Computed values

DFT (PBEsol) run on ZrHfNbN₃ (space group No. 156), under biaxial strain of -2.25% in the (0001) plane, other dimensions fixed finished: electronic DOS in a window of about ±0.2 eV centered on the Fermi energy = 0.331 states/eV per atom, strain energy per atom = 24.87 meV atom⁻¹, average of the two in-plane principal stresses (tension taken as positive) = -16.55 GPa
DFT (PBEsol) run on RbLi₂Sb (space group No. 225) finished: CBM effective mass = 0.43 m_e
MS0 run on CsCl-type CoSi finished: electronic DOS in a window of about ±0.2 eV centered on the Fermi energy = 0.125 states/eV per atom, DOS spin polarization near E_F = 42.39 %, maximum local spin moment = 0.964 Bohr magnetons
HSE06 hybrid DFT run on Ga5AlP6 (space group C222) finished: calculated band gap = 2.3 eV